| Formula | Functional | Remark | Electron barrier height [eV] | Hole barrier height [eV] |
|---|---|---|---|---|
| Ta₂Ni/4H-SiC(0001) Schottky contact | r2SCAN with HSE06 band edges | this method failed its lab check | 0.92 | 2.21 |